DFT (LDA) gives cadmium incorporated on the lithium sublattice in alpha-LiAlO$_{2}$ (1/16 substitution) an energy of substitution of 7.37 eV.